[optPBE-vdW] AsS2 [C2/m, #12], [010] axis strained uniaxially by -1%: directionally averaged hole effective mass (harmonic mean) = 0.446 m0, strain energy per atom = 0.555 meV per atom, tension-positive uniaxial stress = -0.706 GPa
[HSE] Li2HgGeS2Se2 [Fmm2, #42]: average volume per atom = 23 Å^3/atom